First-principles data

PbO (lead(II) oxide) (P63mc, no. 186), 2D sheet, 4 layers | vdW-DF-cx | reciprocal of the direction-averaged inverse hole effective mass 2.571 m_0
PdTa5 (Cmmm, no. 65) | MACE-MPA-0 (machine-learned potential) | V/N 17.7 Å3/atom
LaInZnTeSe2 (Pm) | HSE06 hybrid DFT | bulk modulus 19 GPa
wolframite-type scandium tantalate | MACE-MPA-0+D3(BJ) (machine-learned potential) | bulk modulus 171 GPa
KHSe3 (P-1, no. 2), (100)-oriented surface, 18.9 Å film | BEEF-vdW | electron affinity 4.00 eV
VCrTlI6 (P312, no. 149), (11-20)-oriented surface, 3.5 Å film | LDA+U+SOC | largest single-site spin moment (m_max) 3.765 Bohr magnetons | maximum absolute local orbital moment 0.070 Bohr magnetons
AlTi2 (P-62m, no. 189), neutral Va_Ti (next to 6 Al and 6 Ti), 36-atom cell, Al-rich | DFT-LDA (remark: doubtful: it includes the strain energy of another functional's geometry) | defect formation enthalpy ΔHf 2.52 eV
HgCd2Zn2MgTe6 (Cm, no. 8) | GGA-PBEsol | ΔEf -0.40 eV/atom
MnRb2Cl5Br (I4mm, no. 107), neutral Cl_Br, 36-atom cell | HSE06 hybrid DFT | calculated width of the largest electronic gap close to EF 1.615 eV | calculated energy gap between occupied and unoccupied states 1.615 eV | net spin magnetisation per cell 12 Bohr magnetons | largest single-site spin moment (m_max) 3.365 Bohr magnetons
SrTcO3, (110) film, about 10 Å thick (on the ordered crystal's own axes), with Se for the outermost O | HSEsol | electron affinity 3.99 eV
InAuZr (P63mc, no. 186), (11-20)-oriented surface, 4.6 Å film | TM (remark: doubtful: it includes the strain energy of another functional's geometry) | specific surface energy 1.50 J m-2
In6AuPd5 (P2/m, no. 10), (001)-oriented surface, 7.0 Å film | HSE06 hybrid DFT | calculated band gap 0.00 eV
IrRb4O4 (C2/m, no. 12), (010)-oriented surface, 6.5 Å film | r2SCAN meta-GGA | ionization potential (IP) 1.45 eV
Hf2InC (hafnium indium carbide) (R3m, no. 160), Nb_Hf (site 1 of 2), 1 in 14 | HSE06 hybrid DFT | electronic density of states near the Fermi level (within about 0.4 eV) 0.245 states/eV per atom
Mo6Ta (I4/mmm, no. 139), (100)-oriented surface, 7.9 Å film | HISS | work function φ 3.78 eV
ZrHf3S7Se (Pm, no. 6), Nb_Hf (site 2 of 3), 1 in 6 | r²SCAN+rVV10 (remark: doubtful) | substitution energy E_sub 2.30 eV
KScS2 (R-3m), As substituting for S, 1 in 14 | HSE06 hybrid DFT | calculated width of the largest electronic gap close to EF 1.528 eV | calculated energy gap between occupied and unoccupied states 0.513 eV | net spin magnetisation per cell 1 Bohr magnetons | largest single-site spin moment (m_max) 0.319 Bohr magnetons
AgBaF5 (P-1, no. 2) | r2SCAN meta-GGA (remark: doubtful) | average electron effective mass 3.79 m_0
Pb2Na2KCl8 (P-1, no. 2) | r2SCAN meta-GGA | avg. distance from Na to its 6 NNs 2.932 angstrom
AgAlSe2 (silver aluminum selenide) (P-4m2, no. 115), neutral Ag_Se, 32-atom cell, from the pure elements | GGA-PBEsol | defect formation enthalpy ΔHf 3.34 eV
Co6BSn2 (Fm-3m, no. 225), (111)-oriented surface, 12.9 Å film | r²SCAN+rVV10 | electronic density of states near the Fermi level (within about 0.2 eV) 0.444 states/eV per atom | spin polarization near the Fermi level -24.80 % | largest single-site spin moment (m_max) 1.670 Bohr magnetons
Mn2La3Sb3O14 (R-3m, no. 166) | HSE06 hybrid DFT | magnetization M 0.45 μB per atom
InKGe2O6 (C2/c, no. 15), (001)-oriented surface, 8.2 Å film | r2SCAN meta-GGA | electron affinity 4.60 eV
laitakarite (Bi4Se3) (R-3m, no. 166), Ag_Bi (6-fold site), 25% Ag | HSE06+D3(BJ) | calculated energy gap between occupied and unoccupied states 0.000 eV | calculated width of the largest electronic gap close to EF 0.450 eV